Calculated properties

rev-vdW-DF2 gives Pt(PF3) adsorbed on a PtSi(011) slab (axes b < a < c), Si-terminated and precovered with 12.7 Pt per nm² (1.58 nm² surface supercell) (remark: the surface itself rearranges; the layer rearranges into a lower form than its reference; an adsorbed state may be short-lived; the layer is metastable) a closest Pt(ads)–Si(surf) contact of 2.46 angstrom, a shortest Pt_ads–Pt_surf distance of 2.63 angstrom, a Pt–P bond length in the adsorbate of 2.15 angstrom and a F–P bond length in the adsorbate of 1.57 angstrom.